Calculated properties

Formula; Case; Theory; Remark; Result
WF₆ adsorbed on the Ru(0001)(2×2)-O surface with O in hcp hollows at 1/4 ML; adsorbed without dissociation, 0.99/nm²; r2SCAN+rVV10; "partly dissociated, with a bond stretched by over 18%; a bond of the surface opens"; "net Bader charge of the adsorbate -0.40 e; work function change upon adsorption 1.47 eV"
H2O adsorbed on bare cubic TaN(100), distorted; coverage 0.65 per nm², intact; r2SCAN+rVV10; "the thin slab distorts; the surface is metastable, as it has a lower form; at best metastable, as a reacted form is lower in r2SCAN+rVV10"; "net Bader charge of the adsorbate 0.00 e; work function change upon adsorption -0.25 eV"
AlMe3 adsorbed on Si(111), with one OH on each top Si atom; adsorbed without dissociation, 0.87/nm²; r2SCAN+rVV10; "an idealized termination; some Bader basins are ill defined"; net Bader charge of the adsorbate 0.07 e
AlH3(N(CH3)3) adsorbed on Al-terminated RuAl(100) precovered with 1.9 tmm per nm²; 1.07 nm² cell, tmm: trimethylenemethane; rev-vdW-DF2; -; "net Bader charge of the adsorbate -0.62 e; adsorption-induced work function change -0.96 eV; wavenumber of the stiffest harmonic adsorbate mode 3055 cm^-1"